According to r²SCAN, a neutral Ta vacancy defect (VTa) in TaFeGe (space group No. 62) (Ta-rich) has a defect formation energy of 1.81 eV.
At the r²SCAN level, a neutral Sn vacancy defect (VSn) in Ni3Sn4 (space group No. 166) (site 6c at 0 0 0.2, Sn-rich) shows a defect formation energy of 1.35 eV.
At the r2SCAN+U level, a neutral F vacancy defect (VF) in Rb3MnF5 (space group No. 140) (site 16l at 0.15 0.65 0.35, F-rich) shows a defect formation energy of 5.57 eV.
According to r²SCAN, a neutral Zn vacancy in orthorhombic ZnGeN2 (space group Pna21) (Zn-rich) has a defect formation energy of 5.42 eV.